Computed values

adsorbate-free Si(001)-(2x1), band of the wag of SnH2 bonded to Ge (one mode per cell) at the reacting site after the step SnH4(g) → SnH3* + H* (at neighbouring atoms of two dimers in one row (bare Si and bare Ge)), computational cell 2.4 nm² in area by PBEsol (remark: not checked against measurements; the product may have lower forms) -> integrated IR absorption intensity per cell, polarised along the surface normal 14 km/mol
α-cristobalite SiO2(101) with 4.9 single silanols per nm², band of the O-H stretch of weakly hydrogen-bonded OH bonded to Si (2 modes per cell) at the reacting site after the step O-HfCl3* + O → O-HfOCl2* + Cl (earlier: HfCl4 binds at O-H and loses Cl as HCl), 1.6 nm² cell by r2SCAN+rVV10 (remark: not checked against measurements; the product may have lower forms) -> integrated IR absorption intensity per cell, polarised along the surface normal 23 km/mol
NH2/NH-terminated β-Si3N4(0001) (6.0 NH2 nm⁻², 6.0 NH nm⁻²), band of the scissor of NH2 bonded to Hf and Si (3 modes per cell) at the reacting site before the step N-H* + N-HfCl3* → (N)2HfCl2* + HCl (earlier: HfCl4 binds at N-H and loses Cl as HCl), computational cell 1.5 nm² in area by PBEsol (remark: not checked against measurements) -> integrated IR absorption intensity per cell, polarised along the surface normal 27 km/mol